crystal, system, functional, remark, height relative to the topmost heavy atom of the surface before adsorption [Å]
2×1-reconstructed Si(100) slab with both atoms of every dimer singly H-terminated, "F atom (in C4F5; bonded to C; F-C 1.36 Å) of reacted hexafluorobutadiene (split into C4F5 (on Si) and F (on Si)), θ = 0.85 nm⁻²", r²SCAN+rVV10, other products may be lower, 2.3
clean monoclinic HfO₂(-111) slab, "F atom (in F5W; bonded to W; F-W 1.86 Å; one of 2 alike) of reacted WF6 (split into F5W (on Hf and O) and F (on Hf)), θ = 0.76 nm⁻²", r²SCAN+rVV10, other products may be lower, 2.8
bare monoclinic ZrO2(-111), "F atom (in F5W; bonded to W, and to Zr of the surface; F-W 2.08 Å, F-surface Zr 2.14 Å) of reacted WF6 (split into F5W (on O and Zr) and F (on Zr)), coverage 0.75 per nm²", r²SCAN+rVV10, other products may be lower, 1.2
beta-Si₃N₄ (0001) (clean surface), "Cl atom (bonded to Si of the surface; Cl-surface Si 2.02 Å; one of 3 alike) of the adsorbed product of the step HfCl3* → HfCl2* + Cl* (earlier: HfCl4 dissociates at its bond to Cl), θ = 0.67 nm⁻²", r²SCAN+rVV10, "the surface is metastable, as it has a lower form; the product may have lower forms", 1.6
Ru(0001)-(1×1)-H with H in all fcc hollows, "N atom (bonded to 2 C and Hf; N-C 1.45 Å, N-Hf 2.05 Å; one of 2 alike) of intact adsorbed Hf(NMe2)4, θ = 0.99 nm⁻²", r²SCAN+rVV10, "partly dissociated, with a bond stretched by over 18%; a bond of the surface opens", 4.0
bare Cu(111), "O atom (bonded to C; O-C 1.17 Å; one of 2 alike) of intact adsorbed tricarbonyl(1,3-cyclohexadiene)ruthenium, coverage 1.14 per nm²", r²SCAN+rVV10, "at best metastable, as a reacted form is lower", 2.5
bare (111)-oriented platinum surface, "O atom (in C5MoO5; bonded to C; O-C 1.14 Å; one of 2 alike) of the adsorbed product of the step Mo(CO)6 → Mo(CO)5* + CO*, θ = 0.94 nm⁻²", r²SCAN+rVV10, the program warned about the relaxation's electronic state; the product may have lower forms, 3.2
clean α-Al₂O₃(0001) slab, "Cl atom (in Cl5Si2; bonded to Si, and to Al of the surface; Cl-Si 2.39 Å, Cl-surface Al 2.39 Å) of reacted Si2Cl6 (split into Cl5Si2 (on Al and O) and Cl (on Al)), θ = 0.73 nm⁻²", r²SCAN+rVV10, other products may be lower, 2.2
bare (110)-oriented tantalum surface, "Cl atom (bonded to 3 Ta of the surface; Cl-surface Ta 2.52 to 2.72 Å) of reacted AlCl3 (split into Al (on Ta) and 3 × Cl (on Ta)), θ = 0.81 nm⁻²", r²SCAN+rVV10, other products may be lower, 1.8
(101) face of alpha-cristobalite SiO₂ carrying 4.9 hydroxyls per square nanometre as single silanols, "Cl atom (bonded to Nb; Cl-Nb 2.26 Å) of intact adsorbed NbCl5, θ = 0.61 nm⁻²", r²SCAN+rVV10, -, 4.1
"GaAs(110), with one OH on each top Ga and one H on each top As", "Cl atom (in Cl3Hf; bonded to Hf; Cl-Hf 2.36 Å) of the adsorbed product of the step O-H* + HfCl4 → O-HfCl3* + HCl, coverage 0.74 per nm²", r²SCAN+rVV10, "the surface is metastable, as it has a lower form; the product may have lower forms", 3.1
"Mo(110), with half a layer of O in threefold hollows (2×1)", "Cl atom (bonded to Mo; Cl-Mo 2.26 Å) of intact adsorbed MoCl5, coverage 0.89 per nm²", r²SCAN+rVV10, "partly dissociated, with a bond stretched by over 18%; at best metastable, as a reacted form is lower", 4.6
structurally distorted (100)-oriented cubic TaN with a bare surface, "Cl atom (bonded to Ta of the surface; Cl-surface Ta 2.41 Å) of reacted Cl2 (split into 2 × Cl (on Ta)), θ = 0.65 nm⁻²", r²SCAN+rVV10, "the thin slab distorts; the surface is metastable, as it has a lower form; other products may be lower", 1.8
amorphous InGaZnO₄ with 6.9 OH groups/nm², "F atom (bonded to In of the surface; F-surface In 2.09 Å) of reacted ClF3 (split into ClF2O (with O from the slab, on In) and F (on In)), θ = 0.86 nm⁻²", r²SCAN+rVV10, "one small patch, and a learned potential made the glass; the surface is metastable, as it has a lower form; other products may be lower", -0.5
RuAl(110) (clean surface), "O atom (bonded to C, and to Ru of the surface; O-C 1.18 Å, O-surface Ru 2.39 Å) of intact adsorbed W(CO)6, θ = 1.00 nm⁻²", r²SCAN+rVV10, "at best metastable, as a reacted form is lower", 2.4